Cd3BeTe4 in I-42m / r2SCAN0 / εs: 9.5
BaYAgSe3 in Cmcm / HSEsol / εs: 15.0
2H-YCuO2 in P63/mmc / r2SCANh / εs: 9.7
NaTa3O8 in P21/c / hybrid DFT (HSE06) / εs: 23.9
RaGe7N10 in Pc / DFT (r2SCAN) / εs: 14.4
AgCdAlTe3 in Cm / DFT (r2SCAN) / εs: 10.2
LiGaGe2Se6 in Cc / HSEsol / εs: 8.9
MgCdSe2 in P-4m2 / r2SCANh / εs: 7.9